First-principles data

formula, case, functional, remark, result
single CuInP2S6-type layer of AgScP2Se6, "upward dipole, relaxed starting from a polar structure", HSE06 on r²SCAN+rVV10 geometries, not checked against measurements; it has no polar well, electrostatic potential step ΔV (upper minus lower vacuum) 0.002 V
diamond-cubic Ge, "phosphorus-phosphorus pair (P_{Ge}–P_{Ge}), M_tot = 0 μ_B at q = +2, M_tot = 1 μ_B at q = +1", DD-r²SCAN, "the pair isn't bound at some charges; from an extrapolated curve; such barriers missed their lab check, and real ones can be far lower", "height of the crossing point above the initial-state minimum in the configuration coordinate diagram, electron capture at q = +2 0.13 eV; electron capture barrier from Marcus theory (initial charge state +2) 0.04 eV; Marcus barrier for hole capture in charge state +1 0.05 eV"
*IrH(PF3)4 → *Ir(PF3)4 + *H on Ir(111) predosed with phosphorus to 5.0 atoms nm⁻², periodic surface cell of 1.61 square nanometres, RPBE//rev-vdW-DF2, "the reactant is unbound in this method, so this means little", Ea from the adsorbed reactant 1.63 eV
cobalt at the coincidence-lattice interface between Ir(111) and the N-terminated (000-1) face of wurtzite-structure AlN, "most compressed Ir site, solute density 1/0.77 nm⁻², coincidence cell 4:3, twist 30°, ε(AlN) = 1%, 1%", DFT-r2SCAN, "not checked against measurements; an idealized interface, with no sites tried inside the AlN", "solute segregation energy, referenced to a substitutional site in bulk Ir (negative values favour segregation) 0.31 eV"